First-principles data

r2SCAN+U+rVV10 predicts that CoSbO3 (P21, #4) has a density of 6.41 g/cm³ and an energy above competing phases of 122 meV/atom.